{"formula": "RbSbS2", "sg": "P-1", "case": "Sb vacancy defect, Wyckoff site 2i, x = 0.31, y = 0.42, z = 0.85", "xc": "HSE06", "trap level Et − Ev (-/3-) [eV]": 1.74, "trap depth Ec − Et (-/3-) [eV]": 0.95}
{"formula": "beta-Si3N4", "case": "C dopant on a N site, 2c position, (x, y, z) = (1/3, 2/3, 0.25)", "xc": "HSE06", "trap level Et − Ev (+/0) [eV]": 1.12, "donor ionization energy (+/0) [eV]": 4.65, "acceptor ionization energy (0/-) [eV]": 2.51, "trap depth Ec − Et (0/-) [eV]": 3.26}
{"formula": "Ti4C3N", "sg": "Pm-3m", "case": "dilute Zn impurity", "xc": "r2SCAN", "remark": "it replaces N; with a chemical potential of -3.18 eV for the replaced atom", "heat of solution ΔH_sol from the pure element [eV]": 3.04}
{"formula": "2H-WS2", "sg": "P6_3/mmc", "case": "S vacancy defect", "xc": "HSE06", "acceptor ionization energy (0/-) [eV]": 1.30, "trap depth Ec − Et (0/-) [eV]": 0.36}
{"formula": "(201)-oriented BaCuSe2O6 surface", "sg": "C2/c", "case": "terminated by half a layer of Ba over SeO, from the bulk band edges", "xc": "r2SCAN", "electron affinity [eV]": 3.61}
{"formula": "Cu4Na2S3", "sg": "C2/m", "case": "Cu vacancy defect, Wyckoff site 4i, x = 0.48, y = 0, z = 0.62", "xc": "r2SCAN with HSE06 band edges", "acceptor ionization energy (0/-) [eV]": 0.03, "trap depth Ec − Et (0/-) [eV]": 0.74}
{"formula": "Sr2Al2O5", "sg": "Ima2", "case": "Dy on Sr's site, in the growth that favours it most", "xc": "r2SCAN with HSE06 band edges", "formation energy with the Fermi level at midgap [eV]": -1.25}
{"formula": "Si5O(PO4)6", "sg": "R-3", "case": "interstitial Si", "xc": "r2SCAN with HSE06 band edges", "E_ZPL (electron capture, initial charge +1) [eV]": 4.19, "reorganization energy for electron capture by the q = +1 defect [eV]": 3.29}
{"formula": "(100)-oriented Nb2Se surface", "sg": "C2/m", "case": "terminated by Se over 2 Nb", "xc": "r2SCAN", "surface energy γ [J m⁻²]": 0.96}
{"formula": "(100)-oriented Mo2VS4 surface", "sg": "C2/m", "case": "terminated by half a layer of V over S", "xc": "r2SCAN", "V magnetic moment (topmost sites, within atomic spheres) [μ_B]": 2.24, "Mo magnetic moment (topmost sites, within atomic spheres) [μ_B]": 0.12}
{"formula": "SnKPS4", "sg": "P2_1/c", "case": "Sb dopant on a Sn site, at the defect's most favorable μ limit", "xc": "r2SCAN with HSE06 band edges", "formation energy in the +1 charge state with the Fermi level at the valence band maximum [eV]": -0.76, "formation energy in the 0 charge state with the Fermi level at the valence band maximum [eV]": 0.87, "formation energy in the -1 charge state with the Fermi level at the valence band maximum [eV]": 2.56}
{"formula": "(110)-oriented TiCaF5 surface", "sg": "C2/c", "case": "terminated by F over F and Ca, from the bulk band edges", "xc": "HSE06", "E_vac − E_VBM [eV]": 5.74}
{"formula": "4H-SiC", "sg": "P63mc", "case": "interstitial N next to interstitial O", "xc": "r2SCAN", "remark": "N_i–O_i can rearrange into a lower defect", "metastable acceptor ionization energy (0/-) [eV]": 0.97}
{"formula": "γ-Ca2SiO4", "sg": "Pnma", "case": "Cl on O's site, site 8d at 0.16 0.56 0.3, in the growth that favours it most", "xc": "r2SCAN with HSE06 band edges", "formation energy in the +1 charge state with the Fermi level at the valence band maximum [eV]": -1.96, "formation energy in the 0 charge state with the Fermi level at the valence band maximum [eV]": 3.20, "formation energy in the -1 charge state with the Fermi level at the valence band maximum [eV]": 7.75}
{"formula": "Ag2HgGeO4", "sg": "Fmm2", "case": "(001) surface, ending in half a plane of Ag over 2 O", "xc": "r2SCAN", "electron work function [eV]": 4.38}
{"formula": "monoclinic ZrO2", "sg": "P2_1/c", "case": "complex formed by a Cl dopant on an O site and a La dopant on a Zr site", "xc": "HSE06", "trap level Et − Ev (4+/2+) [eV]": 0.50, "trap depth Ec − Et (4+/2+) [eV]": 4.70, "trap level Et − Ev (2+/0) [eV]": 0.72, "trap depth Ec − Et (2+/0) [eV]": 4.49, "acceptor ionization energy (0/-) [eV]": 4.90, "trap depth Ec − Et (0/-) [eV]": 0.30}